DFT results

Crystal; Symmetry; Case; Functional; avg. transverse strain εT [%]
beta-indium monoselenide; P6_3/mmc, #194; under uniaxial strain of -1% in the [0001] direction; r2SCAN+D3(BJ); 0.139